Calculated properties

| Formula | Space group | Case | Functional | Remark | Result |
|---|---|---|---|---|---|
| triclinic LiC2HO2 | P-1, triclinic | O-site N (site 2 of 2), substitution level 1/16 | PBEsol | doubtful: the cell isn't fully relaxed | net spin magnetisation per cell 1 Bohr magnetons; largest single-site spin moment (m_max) 0.442 Bohr magnetons |
| cubic BaSnO3 | Pm-3m, cubic | Sn-site Rh, substitution level 1/8 | r²SCAN | - | net spin magnetisation per cell 1 Bohr magnetons; largest single-site spin moment (m_max) 0.531 Bohr magnetons |
| triclinic Rb5Co2O4 | P-1, triclinic | Co-site Ni (3-fold site), substitution level 1/8 | PBEsol | - | net spin magnetisation per cell 19 Bohr magnetons; largest single-site spin moment (m_max) 2.181 Bohr magnetons |
| hexagonal BeO | P63/m, hexagonal | neutral H at an interstitial site, 36-atom supercell | PBEsol+SOC | - | net spin magnetisation per cell 1 Bohr magnetons; largest single-site spin moment (m_max) 0.352 Bohr magnetons; largest magnitude of the atomic orbital moment μL 0.000 Bohr magnetons |
| trigonal GeSi10C | P3m1, trigonal | Si-site Ga (site 2 of 10), substitution level 1/40 | PBEsol | doubtful: the moment doesn't fit the electron count, so bands are partly filled on this k-mesh | net spin magnetisation per cell 0.728 Bohr magnetons; largest single-site spin moment (m_max) 0.045 Bohr magnetons |
| rock-salt KCl | Fm-3m | neutral Cl vacancy, 32-atom cell | mBJ | - | net spin magnetisation per cell 1 Bohr magnetons; largest single-site spin moment (m_max) 0.003 Bohr magnetons |
| monoclinic Ca5MnP4 | Cm, monoclinic | neutral antisite Mn on the Ca sublattice (site 3 of 5), 30-atom supercell | PBEsol | not the ground state | net spin magnetisation per cell 16 Bohr magnetons; largest single-site spin moment (m_max) 3.720 Bohr magnetons |
| monoclinic NbTeBr3 | P2/c, monoclinic | Te-site As, substitution level 1/8 | LDA | - | net spin magnetisation per cell 0.966 Bohr magnetons; largest single-site spin moment (m_max) 0.321 Bohr magnetons |
| monoclinic CoCuF6 | C2/m, monoclinic | Cu-site Ag, substitution level 1/4 | rVV10 | doubtful: the cells may be in different spin or electronic states, so their differences needn't come from the stated change | net spin magnetisation per cell 12 Bohr magnetons |
| Tl2PbZrS4 | C2/c | neutral H interstitial, 32-atom cell | r2SCAN+rVV10 | doubtful | net spin magnetisation per cell 0.333 Bohr magnetons; largest single-site spin moment (m_max) 0.094 Bohr magnetons |
| orthorhombic Cs2Pt3Se4 | Fmmm, orthorhombic | Se-site Br, substitution level 1/16 | TASK | - | net spin magnetisation per cell 0.998 Bohr magnetons; largest single-site spin moment (m_max) 0.234 Bohr magnetons |
| rhombohedral BaGa | R-3m, rhombohedral | neutral O at an interstitial site, 28-atom supercell | PBEsol | doubtful: the moment doesn't fit the electron count, so bands are partly filled on this k-mesh | net spin magnetisation per cell 0.717 Bohr magnetons; largest single-site spin moment (m_max) 0.013 Bohr magnetons |